[DFT (r2SCAN)] ZnAg₂GeS₄(110) surface [P-42m]: surface energy = 0.42 J/m2